Relaxed structures from a DFT study of interstitial O near the interface of SiO2 on the polar faces of 4H-SiC (model 3)

They can include metastable forms and reference structures, such as a clean host or a free molecule. Learned potentials proposed many of the starting structures, and made any amorphous part.

A periodic cell (C91H8O63Si119, charge -2), relaxed in r2SCAN:
281
Lattice="11.0972 0 0 -0.4268 11.089 0 -0.2774 0.1456 26.3739" pbc="T T T"
C 4.127 4.506 0.587
C 3.279 7.494 0.568
C 0.044 0.06 0.721
C 8.036 0.799 0.651
C 5.032 1.534 0.68
C 1.965 2.196 0.72
C 10.136 3.023 0.699
C 7.133 3.773 0.662
C 1.161 5.234 0.717
C 6.316 6.719 0.74
C 5.513 9.651 0.656
C 9.302 5.981 0.765
C 0.337 8.186 0.766
C 8.513 8.994 0.804
C 2.421 10.419 0.815
Si 3.717 2.763 1.213
Si 9.781 1.274 1.254
Si 6.741 2.033 1.302
Si 0.735 3.51 1.312
Si 8.856 4.254 1.298
Si 5.85 4.996 1.296
Si 2.873 5.75 1.254
Si -0.097 6.468 1.347
Si 8.032 7.214 1.325
Si 5.016 7.948 1.29
Si 4.195 10.891 1.268
Si 2.036 8.666 1.357
Si 10.234 9.457 1.391
Si 7.177 10.197 1.359
Si 1.631 0.557 1.596
C 3.734 2.77 3.14
C 9.749 1.285 3.173
C 6.741 2.031 3.186
C 0.763 3.509 3.201
C 8.871 4.253 3.183
C 5.87 4.989 3.181
C 2.897 5.742 3.161
C -0.085 6.473 3.225
C 8.027 7.226 3.209
C 5.022 7.952 3.185
C 2.051 8.674 3.239
C 7.177 10.175 3.228
C 4.179 10.896 3.177
C 10.189 9.437 3.263
C 1.63 0.552 3.384
Si 6.308 0.309 3.832
Si 8.469 2.527 3.801
Si 5.449 3.263 3.808
Si 2.475 4.013 3.807
Si 10.586 4.75 3.83
Si 7.592 5.482 3.82
Si 4.598 6.227 3.817
Si 6.737 8.444 3.837
Si 3.756 9.18 3.846
Si 3.365 1.057 3.868
Si 0.335 1.805 3.88
Si 1.626 6.954 3.852
Si 9.74 7.705 3.864
Si 0.786 9.895 3.928
Si 8.894 10.665 3.855
C 6.324 0.312 5.733
C 8.51 2.538 5.692
C 5.469 3.264 5.713
C 2.498 4.011 5.713
C 10.617 4.761 5.721
C 7.609 5.49 5.716
C 4.618 6.231 5.716
C 1.645 6.961 5.746
C 6.75 8.443 5.729
C 3.767 9.187 5.743
C 8.899 10.665 5.749
C 3.357 1.054 5.753
C 0.371 1.803 5.758
C 9.747 7.707 5.755
C 0.79 9.91 5.799
Si 6.797 2.05 6.274
Si 8.915 4.275 6.332
Si 5.892 4.993 6.339
Si 1.643 0.557 6.397
Si 9.772 1.298 6.362
Si 3.76 2.774 6.366
Si 0.789 3.532 6.366
Si 2.918 5.727 6.37
Si -0.062 6.481 6.377
Si 8.032 7.214 6.36
Si 5.039 7.952 6.366
Si 2.066 8.676 6.399
Si 10.169 9.425 6.401
Si 7.178 10.165 6.361
Si 4.185 10.907 6.383
C 7.135 2.145 8.091
C 9.844 1.282 8.232
C 8.966 4.333 8.208
C 5.878 4.977 8.224
C 8.019 7.216 8.245
C 7.161 10.17 8.244
C 1.629 0.54 8.294
C 3.653 2.772 8.25
C 0.758 3.539 8.257
C 2.904 5.717 8.265
C -0.062 6.496 8.269
C 5.018 7.948 8.258
C 2.029 8.648 8.29
C 10.156 9.42 8.29
C 4.099 10.849 8.266
Si 8.178 0.776 8.823
Si 7.288 3.866 8.799
Si 1.971 2.293 8.925
Si 10.167 3.029 8.867
Si 4.161 4.466 8.904
Si 1.192 5.25 8.911
Si 9.338 6.024 8.878
Si 6.306 6.717 8.87
Si 3.312 7.431 8.925
Si 0.33 8.193 8.942
Si 8.443 8.93 8.91
Si 5.438 9.683 8.896
Si 2.422 10.347 8.923
Si -0.489 11.135 8.926
O 6.126 1.856 9.032
Si 4.591 1.42 9.061
C 7.99 0.775 10.688
C 10.112 3 10.747
C 7.146 3.763 10.66
C 6.287 6.709 10.748
C 1.968 2.285 10.83
C 4.119 4.464 10.802
C 1.152 5.237 10.814
C 9.295 5.985 10.763
C 3.274 7.423 10.838
C 8.429 8.909 10.812
C 5.405 9.658 10.781
C 2.397 10.367 10.825
C 10.53 11.144 10.834
C 4.788 1.478 10.912
C 0.303 8.197 10.865
Si 6.626 2.002 11.172
Si 8.843 4.246 11.32
Si 5.858 4.971 11.319
Si 1.564 0.549 11.448
Si 9.637 1.292 11.416
Si 0.691 3.516 11.422
Si 7.995 7.167 11.43
Si 5.001 7.914 11.399
Si 7.133 10.151 11.368
Si 3.658 2.782 11.547
Si 2.851 5.688 11.486
Si -0.117 6.47 11.467
Si 2.01 8.668 11.506
Si 10.117 9.434 11.507
Si 4.093 10.841 11.469
C 6.678 1.996 13.019
C 8.874 4.253 13.142
C 5.838 4.973 13.135
C 7.116 10.12 13.244
C 1.577 0.579 13.336
C 9.589 1.294 13.331
C 0.677 3.518 13.309
C 8 7.123 13.338
C 5.003 7.881 13.275
C 4.147 10.853 13.337
C -0.095 6.484 13.386
C 3.735 2.785 13.49
C 2.836 5.672 13.454
C 2.05 8.704 13.451
C 10.128 9.454 13.478
Si 6.295 0.345 13.743
Si 0.203 1.79 13.836
Si 8.236 2.641 13.842
Si 6.723 8.36 13.82
Si 3.326 1.021 13.943
Si 5.623 3.275 13.903
Si 10.479 4.757 13.886
Si 7.514 5.257 13.947
Si 4.614 6.13 13.857
Si 1.612 6.98 14.044
Si 9.676 7.678 14.008
Si 3.825 9.138 13.999
Si 8.752 10.664 13.976
Si 2.348 3.913 14.069
Si 0.773 9.982 14.071
C 7.132 3.655 15.109
O 6.422 0.55 15.369
O 0.057 1.841 15.456
O 10.238 4.842 15.532
O 4.825 5.954 15.48
H 9.657 7.639 15.493
O 6.697 8.283 15.455
O 3.374 0.856 15.574
O 4.187 9.095 15.641
O 8.441 10.683 15.623
O 1.994 3.635 15.715
O 1.71 7.154 15.697
O 0.978 10.227 15.73
H 7.137 3.643 16.193
Si 7.087 11.106 16.426
Si 0.958 2.627 16.531
Si 5.548 8.739 16.493
Si 2.349 0.161 16.604
Si 10.506 4.871 17.113
Si 4.717 6.05 17.07
Si 1.848 6.732 17.246
O 6.282 9.96 17.278
O 1.639 1.425 17.366
O 7.881 1.2 17.454
O -0.066 3.395 17.53
O 3.189 5.896 17.525
O 5.257 7.519 17.523
O 0.61 5.809 17.586
O 5.506 4.848 17.793
O 2.693 10.531 17.82
O 9.313 5.507 18.021
O 1.802 7.856 18.417
Si 7.59 1.656 18.948
O 7.036 3.172 19.03
Si 5.72 4.097 19.199
Si 9.621 6.27 19.44
O 10.492 7.657 19.439
Si 2.57 10.529 19.427
O 4.463 3.166 19.629
O 6.515 0.676 19.687
Si 0.9 8.217 19.721
O 8.987 1.584 19.769
O 3.827 9.616 19.916
O 1.149 9.828 19.856
O 8.172 6.671 20.015
O 3.059 0.933 20.074
O 5.968 5.217 20.339
O 10.418 5.174 20.351
O 5.88 7.874 20.503
Si 3.843 2.178 20.764
Si 6.763 6.551 20.784
Si 4.773 8.932 21.034
O 1.351 7.616 21.17
Si 6.274 0.599 21.299
Si 9.05 1.679 21.375
O 5.024 1.544 21.678
O 2.914 3.047 21.752
O 9.413 3.179 21.807
Si 10.35 4.489 21.812
O 5.575 10.157 21.751
O 10.127 0.653 21.988
O 7.602 1.23 21.974
O 3.813 8.117 22.033
O 2.785 5.694 22.08
Si 2.465 7.271 22.297
O 0.687 4.138 22.439
O 7.093 6.385 22.364
Si 2.291 4.252 22.626
O 9.629 5.554 22.765
O 8.736 9.641 23.238
Si 8.244 6 23.424
Si 9.501 11.059 23.436
O 2.015 7.601 23.851
O -0.125 11.02 24.095
O 2.704 4.193 24.201
O 8.669 7.288 24.279
O 9.025 0.842 24.44
Si 8.055 8.749 24.41
O 7.757 4.917 24.485
O 6.449 8.623 24.497
O 7.142 2.437 24.643
O 5.275 4.132 24.584
O 5.965 11.107 24.643
O 4.075 6.409 24.727
O 3.966 9.116 24.658
Si 3.174 7.738 25.048
Si 3.92 4.828 25.105
Si 7.592 1 25.182
Si 6.75 3.879 25.193
Si 5.387 9.68 25.184
Si 0.827 0.395 25.549
O 1.361 1.971 25.668
O 8.538 9.45 25.771
O 1.752 10.552 25.758
H 4.765 1.662 25.955
H 9.893 3.191 25.975
H 0.83 5.378 25.992
H 6.057 6.861 26.019
H 0.058 8.348 26.043
H 9.062 6.146 26.051

A periodic cell (C91H8O63Si119), relaxed in r2SCAN:
281
Lattice="11.0972 0 0 -0.4268 11.089 0 -0.2774 0.1456 26.3739" pbc="T T T"
C 4.106 4.515 0.588
C 3.254 7.505 0.565
C 0.022 0.07 0.741
C 8.016 0.807 0.662
C 5.014 1.546 0.686
C 1.941 2.202 0.74
C 10.11 3.028 0.723
C 7.118 3.782 0.669
C 1.128 5.236 0.717
C 6.294 6.727 0.74
C 5.493 9.669 0.652
C 9.277 5.982 0.781
C 0.314 8.19 0.777
C 8.492 9 0.808
C 2.401 10.429 0.831
Si 3.699 2.771 1.22
Si 2.838 5.756 1.233
Si 9.755 1.28 1.268
Si 6.722 2.046 1.302
Si 0.707 3.515 1.324
Si 8.83 4.259 1.317
Si 5.832 5 1.291
Si 8.01 7.221 1.329
Si 4.995 7.966 1.27
Si 4.175 10.905 1.267
Si -0.126 6.472 1.352
Si 2.011 8.676 1.356
Si 10.212 9.462 1.396
Si 7.157 10.202 1.356
Si 1.61 0.562 1.611
C 3.706 2.78 3.149
C 2.85 5.748 3.138
C 9.714 1.291 3.197
C 6.712 2.039 3.195
C 0.73 3.514 3.219
C 8.836 4.252 3.213
C 5.834 5.004 3.181
C -0.121 6.474 3.236
C 7.997 7.232 3.215
C 4.99 7.974 3.159
C 2.021 8.684 3.244
C 7.149 10.179 3.23
C 4.154 10.911 3.184
C 10.16 9.439 3.274
C 1.6 0.56 3.401
Si 6.287 0.314 3.842
Si 8.424 2.523 3.837
Si 5.417 3.274 3.811
Si 2.444 4.021 3.809
Si 7.556 5.493 3.832
Si 4.541 6.255 3.774
Si 6.703 8.445 3.83
Si 3.724 9.193 3.841
Si 3.331 1.069 3.875
Si 0.298 1.808 3.899
Si 10.548 4.75 3.854
Si 1.585 6.962 3.851
Si 9.705 7.709 3.869
Si 0.751 9.902 3.934
Si 8.864 10.665 3.865
C 4.516 6.284 5.634
C 6.295 0.304 5.738
C 8.434 2.514 5.742
C 5.43 3.28 5.714
C 2.456 4.02 5.72
C 7.551 5.486 5.733
C 1.577 6.973 5.746
C 6.701 8.433 5.729
C 3.717 9.206 5.739
C 3.322 1.068 5.765
C 0.316 1.797 5.782
C 10.561 4.746 5.751
C 9.697 7.702 5.763
C 0.746 9.916 5.809
C 8.859 10.651 5.761
Si 5.78 5.066 6.274
Si 2.856 5.752 6.347
Si 4.982 7.965 6.344
Si 1.61 0.564 6.399
Si 9.715 1.282 6.388
Si 6.728 2.028 6.365
Si 3.744 2.797 6.361
Si 0.761 3.522 6.379
Si 8.856 4.239 6.371
Si -0.119 6.473 6.383
Si 7.986 7.198 6.361
Si 2.024 8.686 6.398
Si 10.133 9.416 6.407
Si 7.149 10.144 6.365
Si 4.164 10.916 6.378
O 6.523 4.288 7.969
C 5.544 5.294 8.12
C 4.964 8.003 8.245
C 1.627 0.553 8.297
C 9.758 1.24 8.27
C 6.813 1.85 8.26
C 3.786 2.79 8.251
C 0.833 3.496 8.273
C 9.031 4.169 8.265
C 2.805 5.77 8.251
C -0.117 6.471 8.279
C 8.003 7.153 8.252
C 2.021 8.689 8.292
C 10.149 9.399 8.302
C 7.179 10.065 8.257
C 4.167 10.916 8.264
Si 8.07 0.662 8.878
Si 5.051 1.539 8.885
Si 2.095 2.272 8.921
Si 10.264 2.948 8.889
Si 7.471 3.447 8.929
Si 4.037 4.541 8.886
Si 1.152 5.245 8.911
Si 9.298 5.935 8.896
Si 6.261 6.822 8.867
Si 3.283 7.462 8.918
Si 0.328 8.185 8.945
Si 8.458 8.862 8.923
Si 5.439 9.682 8.883
Si 2.47 10.405 8.916
Si -0.504 11.118 8.935
C 7.203 3.714 10.712
C 6.325 6.716 10.742
C 8.035 0.732 10.753
C 5.017 1.527 10.77
C 2.07 2.274 10.833
C 10.186 2.962 10.772
C 4.143 4.484 10.776
C 1.181 5.23 10.817
C 9.326 5.96 10.782
C 3.304 7.429 10.832
C 8.471 8.88 10.842
C 5.456 9.644 10.774
C 2.471 10.396 10.815
C 0.347 8.194 10.871
C -0.516 11.13 10.851
Si 6.745 1.979 11.31
Si 8.921 4.224 11.337
Si 5.887 4.972 11.269
Si 1.626 0.546 11.449
Si 9.696 1.264 11.447
Si 0.768 3.5 11.428
Si 8.033 7.141 11.446
Si 5.029 7.913 11.398
Si 7.172 10.11 11.404
Si 4.185 10.881 11.401
Si 3.779 2.772 11.475
Si 2.877 5.698 11.481
Si -0.076 6.465 11.475
Si 2.059 8.689 11.498
Si 10.164 9.418 11.526
C 6.739 1.974 13.115
C 5.879 4.968 13.096
C 8.931 4.235 13.152
C 1.625 0.579 13.334
C 0.733 3.507 13.307
C 5.041 7.871 13.271
C 7.156 10.091 13.278
C 4.205 10.871 13.285
C 9.634 1.283 13.373
C 2.881 5.669 13.441
C -0.048 6.475 13.396
C 8.04 7.094 13.373
C 2.094 8.713 13.435
C 3.812 2.774 13.455
C 10.17 9.446 13.493
Si 6.338 0.312 13.79
Si 3.379 1.016 13.927
Si 0.261 1.784 13.86
Si 8.304 2.638 13.881
Si 5.666 3.289 13.888
Si 10.537 4.747 13.904
Si 7.552 5.251 13.88
Si 4.654 6.123 13.855
Si 6.754 8.336 13.857
Si 1.666 6.988 14.043
Si 9.729 7.669 14.03
Si 3.867 9.149 13.974
Si 8.794 10.645 14.018
Si 2.41 3.906 14.055
Si 0.824 9.983 14.08
C 7.171 3.725 15.112
O 6.452 0.529 15.406
O 0.114 1.861 15.473
O 10.231 4.811 15.533
O 4.88 5.915 15.467
H 9.71 7.633 15.513
O 6.714 8.235 15.483
O 3.443 0.843 15.55
O 4.237 9.13 15.607
O 2.074 3.631 15.69
O 1.784 7.192 15.68
O 1.036 10.237 15.726
O 8.469 10.661 15.652
H 7.166 3.729 16.198
Si 1.039 2.641 16.539
Si 5.558 8.727 16.506
Si 7.118 11.082 16.471
Si 2.423 0.161 16.604
Si 10.53 4.871 17.119
Si 4.722 6.022 17.065
Si 1.879 6.746 17.233
O 6.31 9.928 17.299
O 1.729 1.438 17.353
O 7.911 1.188 17.474
O 0.03 3.423 17.534
O 3.186 5.848 17.478
O 0.598 5.872 17.512
O 5.216 7.508 17.511
O 5.522 4.835 17.789
O 2.758 10.525 17.815
O 9.333 5.476 18.034
O 1.855 7.845 18.419
Si 7.607 1.654 18.969
O 7.048 3.168 19.02
Si 5.736 4.092 19.207
Si 9.639 6.269 19.446
O 10.522 7.648 19.409
Si 2.598 10.528 19.427
O 4.477 3.167 19.633
O 6.534 0.669 19.698
Si 0.923 8.219 19.707
O 9.004 1.596 19.786
O 1.165 9.832 19.817
O 3.842 9.611 19.931
O 8.189 6.682 20.006
O 3.076 0.934 20.065
O 5.989 5.222 20.332
O 10.435 5.184 20.367
O 5.896 7.875 20.507
Si 3.855 2.175 20.767
Si 6.784 6.554 20.783
Si 4.788 8.926 21.049
O 1.365 7.632 21.16
Si 6.284 0.593 21.312
Si 9.054 1.697 21.392
O 5.033 1.539 21.683
O 2.926 3.045 21.755
O 9.393 3.204 21.821
Si 10.356 4.495 21.826
O 5.586 10.153 21.769
O 10.137 0.68 22.011
O 7.609 1.23 21.989
O 3.829 8.105 22.046
O 2.775 5.692 22.085
Si 2.468 7.272 22.291
O 0.689 4.114 22.445
O 7.118 6.383 22.362
Si 2.29 4.245 22.623
O 9.658 5.568 22.792
O 8.725 9.657 23.248
Si 8.263 6.008 23.43
Si 9.495 11.072 23.445
O 2.005 7.609 23.844
O -0.134 11.021 24.113
O 2.703 4.191 24.204
O 8.663 7.298 24.298
Si 8.047 8.758 24.412
O 9.028 0.851 24.465
O 7.771 4.927 24.498
O 6.44 8.632 24.508
O 5.277 4.156 24.596
O 5.958 11.122 24.646
O 7.136 2.448 24.655
O 4.064 6.422 24.741
O 3.95 9.13 24.665
Si 3.156 7.75 25.034
Si 3.911 4.839 25.097
Si 7.586 1.01 25.183
Si 6.753 3.895 25.19
Si 5.375 9.695 25.172
Si 0.809 0.407 25.559
O 1.344 1.983 25.694
O 8.526 9.456 25.782
O 1.736 10.567 25.779
H 4.75 1.676 25.961
H 9.863 3.197 25.998
H 0.78 5.369 25.993
H 6.041 6.866 26.018
H 9.032 6.136 26.066
H 0.034 8.347 26.053

A periodic cell (C91H8O63Si119), relaxed in r2SCAN:
281
Lattice="11.0972 0 0 -0.4268 11.089 0 -0.2774 0.1456 26.3739" pbc="T T T"
C 4.136 4.505 0.59
C 3.287 7.493 0.574
C 0.053 0.06 0.723
C 8.046 0.797 0.653
C 5.044 1.534 0.682
C 1.974 2.191 0.729
C 10.144 3.022 0.701
C 7.146 3.772 0.659
C 1.169 5.232 0.722
C 6.325 6.717 0.743
C 5.522 9.653 0.659
C 9.311 5.98 0.766
C 0.348 8.184 0.769
C 8.523 8.992 0.802
C 2.43 10.418 0.82
Si 9.789 1.271 1.247
Si 3.73 2.76 1.216
Si 2.879 5.748 1.248
Si 6.752 2.036 1.293
Si 0.742 3.507 1.309
Si 8.864 4.255 1.291
Si 5.862 4.989 1.288
Si -0.09 6.468 1.343
Si 8.042 7.214 1.324
Si 5.025 7.95 1.284
Si 4.203 10.892 1.263
Si 2.043 8.667 1.357
Si 10.243 9.455 1.386
Si 7.187 10.194 1.351
Si 1.64 0.551 1.597
C 3.737 2.766 3.147
C 9.752 1.282 3.171
C 6.746 2.031 3.187
C 0.765 3.507 3.203
C 8.874 4.252 3.184
C 5.872 4.987 3.179
C 2.9 5.738 3.161
C -0.081 6.472 3.227
C 8.03 7.226 3.211
C 5.023 7.949 3.182
C 2.053 8.674 3.245
C 7.178 10.173 3.225
C 4.183 10.895 3.181
C 10.191 9.434 3.265
C 1.631 0.548 3.387
Si 6.312 0.305 3.833
Si 8.473 2.523 3.8
Si 5.448 3.263 3.804
Si 2.475 4.009 3.81
Si 10.586 4.749 3.831
Si 7.591 5.483 3.817
Si 4.597 6.224 3.818
Si 6.736 8.44 3.833
Si 3.756 9.176 3.848
Si 3.358 1.053 3.867
Si 0.334 1.802 3.88
Si 1.626 6.951 3.854
Si 9.74 7.704 3.861
Si 0.781 9.893 3.929
Si 8.894 10.662 3.854
C 6.307 0.305 5.735
C 8.495 2.533 5.69
C 5.452 3.257 5.712
C 2.482 4.005 5.718
C 10.602 4.756 5.721
C 7.592 5.482 5.715
C 4.602 6.225 5.717
C 1.63 6.955 5.747
C 6.733 8.438 5.729
C 3.751 9.181 5.746
C 8.883 10.658 5.749
C 3.339 1.047 5.755
C 0.355 1.797 5.759
C 9.732 7.701 5.754
C 0.772 9.905 5.806
Si 6.782 2.043 6.273
Si 8.902 4.27 6.328
Si 5.878 4.988 6.337
Si 1.627 0.554 6.397
Si 9.758 1.293 6.358
Si 3.746 2.766 6.364
Si 0.775 3.526 6.365
Si 2.905 5.724 6.368
Si -0.076 6.476 6.375
Si 8.018 7.209 6.356
Si 5.025 7.946 6.365
Si 2.051 8.67 6.399
Si 10.153 9.42 6.403
Si 7.166 10.16 6.359
Si 4.17 10.903 6.382
C 7.131 2.141 8.088
C 9.841 1.279 8.23
C 3.652 2.769 8.249
C 8.962 4.33 8.205
C 5.872 4.976 8.222
C 8.015 7.213 8.241
C 7.158 10.167 8.245
C 1.625 0.541 8.299
C 0.754 3.537 8.255
C 2.9 5.717 8.263
C -0.066 6.494 8.267
C 5.014 7.948 8.257
C 2.022 8.647 8.29
C 10.147 9.418 8.295
C 4.094 10.847 8.265
Si 8.176 0.774 8.82
Si 7.285 3.863 8.792
Si 1.97 2.297 8.924
Si 10.163 3.026 8.863
Si 4.154 4.464 8.9
Si 1.188 5.25 8.911
Si 9.335 6.021 8.873
Si 6.305 6.718 8.863
Si 3.309 7.431 8.923
Si 0.326 8.191 8.944
Si 8.436 8.923 8.914
Si 5.435 9.681 8.899
Si 2.417 10.343 8.926
Si -0.494 11.133 8.929
O 6.13 1.847 9.037
Si 4.594 1.418 9.054
C 7.993 0.772 10.689
C 10.117 2.999 10.742
C 7.147 3.762 10.653
C 6.293 6.714 10.741
C 1.975 2.291 10.837
C 4.117 4.465 10.794
C 1.154 5.24 10.814
C 9.299 5.985 10.758
C 3.277 7.424 10.836
C 8.429 8.904 10.826
C 5.407 9.661 10.783
C 2.399 10.368 10.826
C 10.531 11.147 10.838
C 4.785 1.478 10.905
C 0.306 8.197 10.866
Si 6.622 1.998 11.158
Si 8.848 4.246 11.302
Si 5.855 4.974 11.293
Si 9.636 1.295 11.416
Si 0.692 3.521 11.422
Si 8 7.157 11.432
Si 5.001 7.918 11.397
Si 7.132 10.15 11.373
Si 1.568 0.549 11.453
Si 3.664 2.782 11.544
Si 2.85 5.693 11.484
Si -0.114 6.472 11.468
Si 2.01 8.671 11.509
Si 10.122 9.433 11.514
Si 4.091 10.842 11.469
C 6.669 1.993 13.014
C 8.874 4.254 13.124
C 5.826 4.981 13.11
C 7.112 10.116 13.249
C 1.573 0.585 13.336
C 9.58 1.299 13.338
C 0.671 3.52 13.306
C 5 7.878 13.273
C 4.147 10.854 13.335
C -0.096 6.484 13.386
C 7.997 7.108 13.361
C 2.046 8.709 13.447
C 3.739 2.79 13.499
C 2.835 5.674 13.452
C 10.123 9.458 13.478
Si 6.293 0.342 13.753
Si 0.2 1.794 13.847
Si 8.233 2.642 13.813
Si 6.713 8.357 13.84
Si 5.615 3.287 13.863
Si 10.474 4.759 13.894
Si 7.502 5.255 13.877
Si 4.61 6.133 13.866
Si 3.323 1.02 13.951
Si 1.613 6.987 14.049
Si 9.682 7.682 14.018
Si 3.82 9.139 14.001
Si 8.747 10.663 13.99
Si 2.342 3.918 14.081
Si 0.772 9.987 14.08
C 7.125 3.697 15.08
O 6.433 0.584 15.368
O 0.042 1.851 15.459
O 10.179 4.843 15.526
O 4.85 5.938 15.477
H 9.669 7.652 15.501
O 6.686 8.271 15.467
O 3.375 0.855 15.575
O 4.185 9.101 15.634
O 8.43 10.682 15.627
O 1.979 3.641 15.711
O 1.72 7.175 15.69
O 0.977 10.235 15.728
H 7.131 3.663 16.165
Si 7.081 11.116 16.44
Si 0.946 2.633 16.541
Si 5.534 8.74 16.506
Si 2.349 0.164 16.616
Si 10.48 4.881 17.113
Si 4.711 6.041 17.075
Si 1.844 6.736 17.243
O 6.265 9.97 17.272
O 1.635 1.432 17.362
O 7.886 1.21 17.456
O -0.083 3.406 17.522
O 0.591 5.822 17.539
O 3.175 5.877 17.491
O 5.232 7.518 17.522
O 5.505 4.846 17.795
O 2.693 10.531 17.824
O 9.296 5.519 18.021
O 1.809 7.843 18.422
Si 7.597 1.664 18.958
O 7.039 3.179 19.024
Si 5.721 4.097 19.208
Si 9.616 6.275 19.448
O 10.496 7.654 19.435
Si 2.574 10.528 19.438
O 4.465 3.165 19.629
O 6.528 0.677 19.689
Si 0.902 8.214 19.726
O 8.997 1.597 19.771
O 3.834 9.616 19.916
O 1.154 9.823 19.856
O 8.171 6.677 20.028
O 3.063 0.933 20.078
O 5.969 5.218 20.343
O 10.418 5.168 20.341
O 5.876 7.872 20.511
Si 3.85 2.177 20.768
Si 6.761 6.552 20.794
Si 4.775 8.936 21.041
O 1.35 7.61 21.174
Si 6.283 0.599 21.302
Si 9.06 1.685 21.378
O 5.035 1.547 21.68
O 2.924 3.046 21.76
O 9.419 3.183 21.819
Si 10.357 4.493 21.807
O 5.58 10.159 21.758
O 10.141 0.659 21.989
O 7.615 1.226 21.98
O 3.809 8.132 22.046
O 2.802 5.697 22.091
Si 2.467 7.272 22.297
O 0.695 4.147 22.439
O 7.092 6.386 22.376
Si 2.298 4.254 22.624
O 9.639 5.566 22.757
O 8.75 9.643 23.242
Si 8.256 6.003 23.419
Si 9.516 11.061 23.43
O 2.019 7.596 23.86
O -0.11 11.021 24.096
O 2.71 4.195 24.207
O 8.678 7.284 24.291
Si 8.07 8.747 24.407
O 9.047 0.838 24.452
O 7.78 4.918 24.491
O 6.463 8.623 24.509
O 7.155 2.436 24.647
O 5.288 4.135 24.592
O 5.974 11.11 24.65
O 4.091 6.412 24.744
O 3.972 9.118 24.672
Si 3.18 7.738 25.04
Si 3.927 4.829 25.096
Si 7.607 0.999 25.173
Si 6.767 3.882 25.181
Si 5.398 9.681 25.177
Si 0.841 0.394 25.543
O 1.383 1.968 25.682
O 8.555 9.444 25.776
O 1.764 10.549 25.768
H 4.775 1.662 25.957
H 9.902 3.19 25.977
H 0.841 5.375 25.996
H 6.064 6.861 26.022
H 0.072 8.345 26.045
H 9.069 6.149 26.052
